Computed values

r²SCAN gives the (010) facet of Pt11Ti3H2 (space group C222) (another termination) a work function Φ of 5.2 eV.
r²SCAN gives the (0001) facet of Ti2ScAs3Se6 (space group P-31m) a work function Φ of 6.1 eV.
r²SCAN gives the (10-10) surface of hP12-WB2 (space group P63/mmc) a work function Φ of 5.1 eV.
r²SCAN predicts that the (101) surface of BaNiSi (space group Pnma) (no spin) has a work function Φ of 1.8 eV.
r2SCAN+rVV10 predicts that the (211) facet of AuPtLa2 (space group Fm-3m) has a work function Φ of 3.0 eV.
r²SCAN gives the (10-12) facet of PdAcP (space group P63/mmc) a work function Φ of 2.9 eV.
r²SCAN gives the (001) surface of HfSi2 (space group Fddd) a work function Φ of 3.4 eV. Experiment gives HfSi2 (Cmcm) a work function of 4.51 eV (298 K).
r2SCAN+rVV10 predicts that the (103) surface of Hf2Cd (space group I4/mmm) has a work function Φ of 4.4 eV.